Calculated properties

Compound, Symmetry, Functional, Arithmetic mean of the Voigt and Reuss shear moduli [GPa], Isotropic Young's modulus in the Voigt–Reuss–Hill (VRH) scheme [GPa], Stiffness matrix element C11 [GPa], Stiffness matrix element C12 [GPa], Stiffness matrix element C13 [GPa], Stiffness matrix element C33 [GPa]
Mn3Pb, No. 194, SevenNet-0 (machine-learned potential), 37.39, 94.31, 129.5, 58.20, 18.12, 145.5
Pd4ZnGaP, No. 123, PBEsol, 35.21, 98.85, 218.9, 128.6, 159.3, 208.7